Q: What does HSE give for the point defect $\mathrm{Ag_{Mn}}$ (next to 6 Al and 6 Mn) in γ2-Mn$_{5}$Al$_{8}$ (space group R3m) (1 in every 10 substituted)?
A: The density of states N(E) averaged over approximately E$_{F}$ ± 0.4 eV is 0.358 states/eV per atom, the spin polarization near the Fermi level is -23.69 % and the largest local spin magnetic moment μ$_{spin}$ is 3.838 μ_B.

Task: estimate the MS-PBEl result for orthorhombic YTiCu$_{5}$Pd (space group Pmm2) (remark: doubtful: it includes the strain energy of another functional's geometry).
Answer: mixing energy relative to YTiPd$_{6}$ and YTiCu$_{6}$ in the Pmm2 structure -21.73 meV/atom

Q: What does GFN1-xTB (tight binding) give for orthorhombic MoSi$_{3}$C$_{4}$ (space group Pmm2)?
A: The density of states N(E) averaged over approximately E$_{F}$ ± 0.4 eV is 0.360 states/eV per atom.

Task: estimate the r²SCAN result for the (110) surface of MgZrIrAl (space group F-43m) (9.0 Å film).
Answer: vacuum work function 3.68 eV

Task: estimate the HISS result for the (11-20) surface of Co3NiCu2 (space group P-6m2) (7.4 Å film) (remark: doubtful: it includes the strain energy of another functional's geometry).
Answer: E$_{surf}$ 0.96 J m-2

Q: What does LDA give for a (110) surface slab of HfPt$_{2}$Au (roughly 12 Å in thickness, outermost Au sites occupied by Ag)?
A: The theoretical energy gap is 0.00 eV.

Task: estimate the WC result for the (100) facet of monoclinic Fe$_{5}$Ni$_{7}$ (space group C2/m) (5.3 Å thick film).
Answer: vacuum work function 4.47 eV

Q: What does HSE give for the point defect $\mathrm{Sn_{Sc}}$ in monoclinic ScIn$_{3}$S$_{6}$ (space group P2$_{1}$/m) (1 in every 4 substituted)?
A: The theoretical widest band gap in the vicinity of the Fermi level is 1.130 eV and the theoretical occupied-unoccupied gap is 0.000 eV.